First-principles data

tetragonal ScCu2Au in I4/mmm, tetragonal by r2SCAN => DOS(E_F) 0.36 per eV per atom
monoclinic ScZrIn3 in P21/c, monoclinic by r2SCAN => DOS(E_F) 0.57 per eV per atom
beta1-V2H by r2SCAN => DOS(E_F) 0.71 per eV per atom
tetragonal CaFeNiGe2 in I-4m2, tetragonal by r2SCAN => DOS(E_F) 0.46 per eV per atom
monoclinic Rh2Zn6Ga in C2/m, monoclinic by r2SCAN => DOS(E_F) 0.29 per eV per atom
orthorhombic YRh6In5 in Cmmm, orthorhombic by r2SCAN => DOS(E_F) 0.34 per eV per atom
BiCu3Se4 in Pmn21 by r2SCAN => DOS(E_F) 0.76 per eV per atom
tetragonal Ti8Nb in I4/mmm, tetragonal by r2SCAN => DOS(E_F) 1.50 per eV per atom
La2AuZn3Ge4 in P-4m2 by r2SCAN => DOS(E_F) 0.19 per eV per atom
Pd5P in C2/m by r2SCAN => DOS(E_F) 0.46 per eV per atom
cubic Y12Co6Ge in Im-3, cubic by r2SCAN => DOS(E_F) 0.50 per eV per atom
Ba6As3O in Cmc21 by r2SCAN+rVV10 => DOS(E_F) 0.27 per eV per atom
orthorhombic Y4Pd3Cu in Pmm2, orthorhombic by r2SCAN => DOS(E_F) 0.64 per eV per atom
tetragonal CrMnPt14 in P4/mmm, tetragonal by r2SCAN => DOS(E_F) 1.21 per eV per atom
Sr3Zn4Sn2 in C2/m by r2SCAN => DOS(E_F) 0.37 per eV per atom
orthorhombic Ca2Pt2Au in Immm, orthorhombic by r2SCAN => DOS(E_F) 0.33 per eV per atom